We ran r2SCAN on orthorhombic Ru2Mn [Cmcm] and found that its largest spin moment within a sphere is 3.39 μB.
We ran r2SCAN+U on triclinic MoV2RbO8 [P-1] and found that its largest spin moment within a sphere is 0.49 μB.
When Tl2In2CrCl6 [C2/m] is calculated with r2SCAN+U+rVV10, the largest spin moment within a sphere is 3.45 μB.
We ran r2SCAN+rVV10 on triclinic C32H30Mn2N2O10 [P-1] and found that its largest spin moment within a sphere is 4.17 μB.
We ran r2SCAN on LaFeAl3 [Pm-3m] and found that its largest spin moment within a sphere is 1.08 μB.
We ran r2SCAN on tetragonal AuMn2Hf3 [P4/mmm] and found that its largest spin moment within a sphere is 3.16 μB.
When monoclinic SnNp2Cs2Se6 [C2/m] is calculated with r2SCAN+rVV10, the largest spin moment within a sphere is 3.10 μB.
We ran r2SCAN on tetragonal PdNi2V [I4/mmm] and found that its largest spin moment within a sphere is 0.80 μB.